Calculated properties

We ran DFT-HSE06 on Ti on Zr's site next to a vacancy of O in monoclinic ZrO2 [P21/c] (in its lowest form at each charge) (remark: not checked against measurements) and found that its E(2+/+) - E_VBM is 3.21 eV, its ∂(ε(+2/+1) − E_VBM)/∂P is 7 meV/GPa and its pressure coefficient of the depth of the (+2/+1) charge transition level below the conduction band edge is -11 meV/GPa.
When Mg on Hf's site next to a vacancy of O in monoclinic HfO2 [P21/c] (on the O site with 3 Hf neighbours at a mean 2.08 Å, net spin 0 μB at charge 0 and 1 μB at charge -1, in a metastable form at charge 0) is calculated with HISS (remark: this method missed its lab check), the E(0/-) - E_VBM is 5.04 eV and the E_CBM - E(0/-) is 1.54 eV.
We ran DD-r2SCAN on interstitial Mo in alpha-Al2O3 [R-3c] (net spin 2 μB at charge +2 and 1 μB at charge +1) and found that its E(2+/+) - E_VBM is 6.33 eV and its E_CBM - E(2+/+) is 3.82 eV.
We ran G0W0@r2SCAN + r2SCAN relaxation energies on a ruthenium interstitial in rhombohedral perovskite LaAlO3 (remark: a lower state may be missing; less sure for a partly filled d or f shell; r2SCAN misplaces the host's 4f levels; an unsure finite-size correction; the carriers may be the host's own; a charge may not be stable; the host's gap may be too narrow; not converged with the cell's size; not checked against measurements) and found that its E(5+/4+) - E_VBM is 0.09 eV.
We ran r2SCAN with HSE06 band edges on a bismuth-on-zinc substitution in orthorhombic Mg1 O2 Zn1 [Pmc2_1] (an ordered alloy) (remark: spin-orbit coupling matters here, and is left out; an unsure finite-size correction; the host's gap may be too narrow) and found that its E(2+/+) - E_VBM is 0.74 eV and its E_CBM - E(2+/+) is 3.13 eV.
When an oxygen-on-arsenic substitution in As1 Ga1 (net spin 0 μB at charge +1 and 1 μB at charge 0) is calculated with HISS (remark: one charge is never the lowest (negative U); this method missed its lab check), the E(+/0) - E_VBM is 1.25 eV and the E_CBM - E(+/0) is 0.47 eV. When As1 Ga1 (F-43m) is measured, the defect level below the conduction band is 1.2 eV (for O, deep donor, one of two levels) and the defect level below the conduction band is 0.14 eV (for O, donor, shallower of two oxygen levels).
When N on O's site next to S on O's site in alpha-quartz SiO2 [P3221] (in its lowest form at each charge) is calculated with DD-r2SCAN (remark: its two charges lie on unlike sites or axes; not checked against measurements), the E(+/0) - E_VBM is 4.57 eV, the ∂(ε(+1/0) − E_VBM)/∂P is 176 meV/GPa and the pressure coefficient of the depth of the (+1/0) charge transition level below the conduction band edge is -47 meV/GPa.
When Ga on Sn's site in free-standing monolayer SnSe (puckered) is calculated with dielectric-dependent range-separated hybrid r2SCAN (remark: one charge is never the lowest in HSE06 (negative U); such values missed their lab check), the E(+/0) - E_VBM is 1.09 eV, the E_CBM - E(+/0) is 1.10 eV, the CTL (+1/0) w.r.t. vacuum is -4.00 eV, the E(0/-) - E_VBM is 1.02 eV, the E_CBM - E(0/-) is 1.17 eV and the CTL (0/-1) w.r.t. vacuum is -4.06 eV.
When interstitially incorporated Zn in amorphous MgSiO3 (mean over cells' lowest sites) is calculated with r2SCAN+rVV10 on r2SCAN geometries (remark: not checked against measurements; a learned potential made the glass), the E(2+/0) - E_VBM is 2.94 eV.
We ran r2SCAN+rVV10 with HSE06 band edges on a rhenium-on-zinc substitution in tetragonal Mg1 Se2 Zn1 [P-4m2] (an ordered alloy) (remark: spin-orbit coupling matters here, and is left out; less sure for a partly filled d or f shell; a charge may not be stable; an unsure finite-size correction; the host's gap may be too narrow) and found that its E(3+/2+) - E_VBM is 0.26 eV and its E_CBM - E(3+/2+) is 2.68 eV.
When a niobium-on-magnesium substitution in cubic Mg1 Se8 Zn7 [F-43m] (an ordered alloy) is calculated with DD-RSH-CAM (remark: less sure for a partly filled d or f shell; a charge may not be stable), the E(3+/2+) - E_VBM is 0.21 eV and the E_CBM - E(3+/2+) is 2.99 eV.
We ran dielectric-dependent range-separated hybrid r2SCAN on P on Se's site in free-standing monolayer WSe2 (2H) under 2% biaxial tension (remark: such values missed their lab check) and found that its E(+/0) - E_VBM is -0.05 eV, its E_CBM - E(+/0) is 2.33 eV, its CTL (+1/0) w.r.t. vacuum is -5.89 eV, its E(0/-) - E_VBM is 0.97 eV, its E_CBM - E(0/-) is 1.32 eV and its CTL (0/-1) w.r.t. vacuum is -4.88 eV.
When a gold-on-zinc substitution in O1 Zn1 (net spin 0 μB at charge +1 and 1 μB at charge 0) is calculated with HISS (remark: this method missed its lab check), the E(+/0) - E_VBM is 1.48 eV and the E_CBM - E(+/0) is 1.98 eV.
We ran G0W0@r2SCAN + r2SCAN relaxation energies on a chlorine interstitial in cubic ZnS (remark: a lower state may be missing; the host's gap may be too narrow; not converged with the cell's size; not checked against measurements) and found that its E(+/-) - E_VBM is 1.90 eV.
When an extra Rh atom in organosilicate glass (SiCOH) with one methyl group to three Si (mean over cells' lowest sites) is calculated with PBEsol on r2SCAN geometries (remark: not checked against measurements; the glass is a bond-switching model), the E(2+/+) - E_VBM is 0.78 eV, the E(+/0) - E_VBM is 1.69 eV and the E(0/-) - E_VBM is 3.90 eV.
When a boron interstitial in orthorhombic As1 Ge1 Se1 [Pnna] is calculated with DFT-HSE06 (remark: a lower state may be missing; a charge may not be stable; this method missed its lab check), the E(0/-) - E_VBM is 1.43 eV, the E_CBM - E(0/-) is 0.86 eV, the E(-/3-) - E_VBM is 2.01 eV and the E_CBM - E(-/3-) is 0.28 eV.
When an osmium-on-magnesium substitution in Mg1 O1 (net spin 1 μB at charge +1 and 0 μB at charge 0) is calculated with DFT-HSE06, the E(+/0) - E_VBM is 3.54 eV and the E_CBM - E(+/0) is 2.99 eV.
When In on Zn's site next to a vacancy of Se in zinc-blende ZnSe [F-43m] (in its lowest form at each charge) is calculated with DFT-r2SCAN (remark: the pair may not be bound; one charge would lose its carrier to a band; not checked against measurements), the E(3+/+) - E_VBM is -0.07 eV, the ∂(ε(+3/+1) − E_VBM)/∂P is -110 meV/GPa and the pressure coefficient of the depth of the (+3/+1) charge transition level below the conduction band edge is 175 meV/GPa.
We ran DD-RSH-CAM on Ca on Ga's site in Ga7AlAs8 [F-43m] (an ordered alloy, on the 24g site with 4 As neighbours at a mean 2.46 Å) (remark: spin-orbit coupling matters here, and is left out; may be too deep; this method missed its lab check) and found that its E(0/-) - E_VBM is 0.34 eV and its E_CBM - E(0/-) is 1.37 eV.
When a cadmium-on-antimony substitution in monoclinic Bi1 Sb1 Te3 [P2/m] (an ordered alloy) is calculated with r2SCAN+rVV10 with HSE06 band edges + a hydrogenic model with r2SCAN's band mass (remark: an unsure finite-size correction; spin-orbit coupling matters here, and is left out; this method missed its lab check), the E(0/-) - E_VBM is 0.00 eV and the E_CBM - E(0/-) is 0.60 eV.
When N on O's site next to Ta on Sn's site in rutile SnO2 [P42/mnm] (in its lowest form at each charge) is calculated with DFT-HSE06 (remark: the pair may not be bound; its two charges lie on unlike sites or axes; not checked against measurements), the E(+/0) - E_VBM is 1.54 eV, the ∂(ε(+1/0) − E_VBM)/∂P is -7 meV/GPa and the pressure coefficient of the depth of the (+1/0) charge transition level below the conduction band edge is 62 meV/GPa.
When the zinc-silicon pair (Zn_Si–Si_i) in Si (net spin 0 μB at charge +2 and 1 μB at charge +1) is calculated with DFT-r2SCAN (remark: it has rearranged away from the named sites; this method missed its lab check), the E(2+/+) - E_VBM is 0.01 eV and the E_CBM - E(2+/+) is 0.76 eV.
We ran DD-r2SCAN on a gallium-on-titanium substitution in rutile TiO2 [P4_2/mnm] (net spin 1 μB at charge 0 and 0 μB at charge -1) (remark: depends on the cell's size; the host itself traps this carrier about as well) and found that its E(0/-) - E_VBM is 0.39 eV and its E_CBM - E(0/-) is 3.09 eV.
When an arsenic-on-fluorine substitution in fluorite CaF2 is calculated with DFT-HSE06 (remark: a lower state may be missing; an unsure finite-size correction; the carriers may be the host's own; a charge may not be stable; the host's gap may be too narrow), the E(6+/4+) - E_VBM is 0.31 eV.